DFT results

r2SCAN+rVV10 with dielectric-dependent hybrid r2SCAN band edges run on magnesium germanium phosphide (100) (I-42d)/aluminum phosphide (100) (F-43m) junction, lattice match 2 (remark: not checked against measurements) finished: valence band step from AlP to MgGeP2 = 0.24 eV, conduction band step from AlP to MgGeP2 = -0.04 eV
r2SCAN+rVV10 with dielectric-dependent hybrid r2SCAN band edges run on AlGaAs2 (001) (P-4m2) [zincblende (100)]/zinc selenide (100) (F-43m) junction, lattice match 2 (remark: not checked against measurements) finished: valence band step from ZnSe to AlGaAs2 = 0.59 eV, conduction band step from ZnSe to AlGaAs2 = -0.31 eV
r2SCAN+rVV10 with HSE06 band edges run on cuprous oxide (111) (Pn-3m)/silicon (111) (Fd-3m) junction finished: valence band step from Si to Cu2O = -0.57 eV, conduction band step from Si to Cu2O = 0.27 eV
r2SCAN+rVV10 with HSE06 band edges run on germanium (110) (Fd-3m)/selenium (10-10) (P3_121) junction finished: valence band step from Se to Ge = 0.38 eV, conduction band step from Se to Ge = -0.52 eV
r2SCAN+rVV10 with HSE06 band edges run on lead selenide (110) (Fm-3m)/zinc sulfide (110) (F-43m) junction finished: valence band step from ZnS to PbSe = 1.22 eV
r2SCAN+rVV10 with HSE06 band edges run on molybdenum diselenide (0001) (P6_3/mmc)/SmSI (0001) (R-3m) junction (remark: 4f levels left out) finished: valence band step from SmSI to MoSe2 = 1.13 eV, conduction band step from SmSI to MoSe2 = -0.65 eV
r2SCAN+rVV10 with HSE06 band edges run on calcium metaniobate (010) (Pbcn)/zirconia (001) (P4_2/nmc) junction finished: valence band step from ZrO2 to CaNb2O6 = -0.07 eV, conduction band step from ZrO2 to CaNb2O6 = -0.48 eV
r2SCAN+rVV10 with HSE06 band edges run on potassium fluoride (100) (Fm-3m)/germanium telluride (11-20) (R3m) junction finished: valence band step from GeTe to KF = -3.31 eV, conduction band step from GeTe to KF = 4.38 eV
r2SCAN+rVV10 with HSE06 band edges run on xenon (111) (Fm-3m)/boron nitride (0001) (P6_3/mmc) junction finished: valence band step from BN to Xe = -1.32 eV, conduction band step from BN to Xe = 0.13 eV
r2SCAN+rVV10 with HSE06 band edges run on cadmium diphosphide (100) (Pna2_1)/AlInN2 (010) (Pmc2_1) [wurtzite (10-10)] junction finished: valence band step from AlInN2 to CdP2 = 0.71 eV, conduction band step from AlInN2 to CdP2 = 0.31 eV
r2SCAN+rVV10 with HSE06 band edges run on Fm-3m PbS(100) on Fd-3m MgAl2O4(100) finished: valence band step from MgAl2O4 to PbS = 4.26 eV
r2SCAN+rVV10 with HSE06 band edges run on cadmium selenide (110) (F-43m)/magnesium orthogermanate (110) (Fd-3m) junction finished: valence band step from Mg2GeO4 to CdSe = 1.99 eV, conduction band step from Mg2GeO4 to CdSe = -1.87 eV
r2SCAN+rVV10 run on I-42d MgGeAs2(110) on I-42d CdSiAs2(110), fit 2 (remark: this method missed its lab check) finished: valence band step from CdSiAs2 to MgGeAs2 = -0.04 eV, conduction band step from CdSiAs2 to MgGeAs2 = 0.06 eV
r2SCAN+rVV10 run on cadmium sulfide (110) (F-43m)/cadmium selenide (110) (F-43m) junction, lattice match 2 (remark: this method missed its lab check) finished: valence band step from CdSe to CdS = -0.46 eV, conduction band step from CdSe to CdS = 0.14 eV
r2SCAN+rVV10 with HSE06 band edges run on Ba3In2O6 (001) (I4/mmm)/lithium orthotantalate (001) (C2/c) junction finished: valence band step from Li3TaO4 to Ba3In2O6 = 1.13 eV, conduction band step from Li3TaO4 to Ba3In2O6 = -2.91 eV
r2SCAN+rVV10 with HSE06 band edges run on palladium tetrafluoride (100) (Fdd2)/tin tungstate (010) (Pnna) junction finished: valence band step from SnWO4 to PdF4 = -1.17 eV, conduction band step from SnWO4 to PdF4 = 0.01 eV
HSE run on magnesium silicon arsenide (001) (I-42d)/AlGaAs2 (001) (P-4m2) [zincblende (100)] junction, lattice match 3 (remark: not checked against measurements) finished: valence band step from AlGaAs2 to MgSiAs2 = -0.04 eV, conduction band step from AlGaAs2 to MgSiAs2 = -0.06 eV
r2SCAN+rVV10 with HSE06 band edges run on P4/nmm ThOSe(001) on I41/a SrZnF4(001) finished: valence band step from SrZnF4 to ThOSe = 4.67 eV, conduction band step from SrZnF4 to ThOSe = -1.67 eV
r2SCAN+rVV10 with HSE06 band edges run on Ba2ZnSb2 (010) (Ibam)/hafnium oxide (001) (P4_2/nmc) junction finished: valence band step from HfO2 to Ba2ZnSb2 = 4.39 eV, conduction band step from HfO2 to Ba2ZnSb2 = -1.30 eV
r2SCAN+rVV10 with HSE06 band edges run on manganese selenide (100) (Fm-3m)/cadmium oxide (100) (Fm-3m) junction finished: valence band step from CdO to MnSe = 1.22 eV, conduction band step from CdO to MnSe = 2.53 eV
r2SCAN+rVV10 with HSE06 band edges run on nickel oxide (100) (Fm-3m)/barium tritelluride (001) (P-42_1m) junction finished: valence band step from BaTe3 to NiO = -0.20 eV, conduction band step from BaTe3 to NiO = 3.05 eV
r2SCAN+rVV10 with HSE06 band edges run on barium titanate (11-20) (R3m)/lead telluride (110) (Fm-3m) junction finished: valence band step from PbTe to BaTiO3 = -2.70 eV
r2SCAN+rVV10 run on InGaAs2 (001) (P-4m2) [zincblende (100)]/magnesium silicon arsenide (001) (I-42d) junction, lattice match 2 (remark: not checked against measurements) finished: valence band step from MgSiAs2 to InGaAs2 = 0.46 eV, conduction band step from MgSiAs2 to InGaAs2 = -0.75 eV
r2SCAN+rVV10 with HSE06 band edges run on F-43m InP(100) on P-4m2 AlInAs2(001) [zincblende (100)], fit 4 (remark: not checked against measurements) finished: valence band step from AlInAs2 to InP = -0.24 eV, conduction band step from AlInAs2 to InP = -0.25 eV